Simulation summary

## P63/mmc Mg(10-10) on I4/m Ga2Te5(101), fit 4
r2SCAN+rVV10 with HSE06 band edges results
remark: this method failed a lab check: a barrier's change between two metals on one substrate
n-type SBH: 0.578 eV
p-type SBH: 0.917 eV

## I4/mcm Fe2B(211) on F-43m AlP(110)
r2SCAN+rVV10 with HSE06 band edges results
remark: this method failed a lab check: a barrier's change between two metals on one substrate
n-type SBH: 0.507 eV
p-type SBH: 1.76 eV

## Au(111) (Fm-3m) deposited on AlPO4(0001) (P3121)
r2SCAN+rVV10 with HSE06 band edges results
remark: this method failed a lab check: a barrier's change between two metals on one substrate
n-type SBH: 3.97 eV
p-type SBH: 3.87 eV

## FeNi3(110) (Pm-3m) deposited on BaSnO3(110) (Pm-3m)
r2SCAN+rVV10 with HSE06 band edges results
remark: this method failed a lab check: a barrier's change between two metals on one substrate
n-type SBH: -0.487 eV
p-type SBH: 3.07 eV

## Ga(111) (Cmce) deposited on AlF3(11-20) (R-3c)
r2SCAN+rVV10 with HSE06 band edges results
remark: this method failed a lab check: a barrier's change between two metals on one substrate
n-type SBH: 2.43 eV
p-type SBH: 8.32 eV

## Cu(111) (Fm-3m) deposited on BN(0001) (P63/mmc), lattice match 2
r2SCAN+rVV10 with HSE06 band edges results
remark: this method failed a lab check: a barrier's change between two metals on one substrate
n-type SBH: 2.92 eV
p-type SBH: 2.60 eV

## CdZnTe2(110)/TiSi2 interface
r2SCAN with HSE06 band edges results
remark: this method failed a lab check: a barrier's change between two contacts on one III–V crystal; this method failed a lab check: a barrier's change between two nitrides or other such compounds on Si or Ge
n-type SBH: 0.651 eV
p-type SBH: 0.826 eV

## Lu on GaSb(001)
r2SCAN with HSE06 band edges results
remark: this method failed a lab check: a barrier's change between two contacts on one III–V crystal; this method failed a lab check: a barrier's change between two nitrides or other such compounds on Si or Ge
n-type SBH: 0.00105 eV
p-type SBH: 0.536 eV

## Pm-3m YAg(110) on F-43m TiPtGe(110)
r2SCAN+rVV10 with HSE06 band edges results
remark: this method failed a lab check: a barrier's change between two metals on one substrate
n-type SBH: 0.985 eV
p-type SBH: 0.519 eV

## olivine-type BeAl2O4(100) with a Bi(0001) overlayer
r2SCAN+rVV10 with HSE06 band edges results
n-type SBH: 5.17 eV

## Li(100) (Im-3m) deposited on Ca3SnO(100) (Pm-3m), lattice match 2
r2SCAN+rVV10 with HSE06 band edges results
remark: this method failed a lab check: a barrier's change between two metals on one substrate
n-type SBH: 0.240 eV
p-type SBH: 0.000981 eV

## HfGe2(021) (Cmcm) deposited on NaTmS2(10-14) (R-3m)
r2SCAN+rVV10 with HSE06 band edges results
remark: this method failed a lab check: a barrier's change between two metals on one substrate; 4f levels left out
n-type SBH: 1.38 eV
p-type SBH: 1.79 eV

## Ag(001) on ZrO2(001) (baddeleyite structure)
r2SCAN+rVV10 with HSE06 band edges results
n-type SBH: 1.11 eV

## R-3m Bi(0001) on C2/c CaGa4O7(20-1)
r2SCAN+rVV10 with HSE06 band edges results
remark: this method failed a lab check: a barrier's change between two metals on one substrate
n-type SBH: 1.54 eV
p-type SBH: 2.95 eV

## ScRh3(111) (Pm-3m) deposited on CdAs2(100) (I4122)
r2SCAN+rVV10 with HSE06 band edges results
remark: this method failed a lab check: a barrier's change between two metals on one substrate
n-type SBH: 0.0869 eV
p-type SBH: 0.822 eV

## Pd2Si on InGaP2(110)
r2SCAN with HSE06 band edges results
remark: this method failed a lab check: a barrier's change between two contacts on one III–V crystal; this method failed a lab check: a barrier's change between two nitrides or other such compounds on Si or Ge
n-type SBH: 0.971 eV
p-type SBH: 0.763 eV

## Cu(111) (Fm-3m) deposited on K2Se(111) (Fm-3m)
r2SCAN+rVV10 with HSE06 band edges results
remark: this method failed a lab check: a barrier's change between two metals on one substrate
n-type SBH: -0.0786 eV
p-type SBH: 3.04 eV

## YPt3(100) (Pm-3m) deposited on BaTiO3(100) (P4mm)
r2SCAN+rVV10 with HSE06 band edges results
remark: this method failed a lab check: a barrier's change between two metals on one substrate
n-type SBH: 0.355 eV
p-type SBH: 2.93 eV

## Ta2GaC(0001) (P63/mmc) deposited on Li3N(10-10) (P6/mmm)
r2SCAN+rVV10 with HSE06 band edges results
remark: this method failed a lab check: a barrier's change between two metals on one substrate
n-type SBH: 0.236 eV
p-type SBH: 1.77 eV

## Pm-3m TmAu(110) on Fd-3m Ge(110)
r2SCAN+rVV10 with HSE06 band edges results
remark: this method failed a lab check: a barrier's change between two metals on one substrate; 4f levels left out
n-type SBH: 0.719 eV
p-type SBH: -0.0481 eV

## InP(001)/Yb3Ge5 interface
r2SCAN with HSE06 band edges results
remark: this method failed a lab check: a barrier's change between two contacts on one III–V crystal; this method failed a lab check: a barrier's change between two nitrides or other such compounds on Si or Ge
n-type SBH: -0.243 eV
p-type SBH: 1.58 eV

## fluorite-type SrF2(111) with a Rh(111) overlayer
r2SCAN+rVV10 with HSE06 band edges results
n-type SBH: 3.84 eV

## HfO2(111) (baddeleyite type) with a Cd(0001) overlayer
r2SCAN+rVV10 with HSE06 band edges results
n-type SBH: 1.55 eV

## R-3m Ti5Al2C3(0001) on I-42d MgGeAs2(100)
r2SCAN+rVV10 with HSE06 band edges results
remark: this method failed a lab check: a barrier's change between two metals on one substrate
n-type SBH: 0.792 eV
p-type SBH: 0.721 eV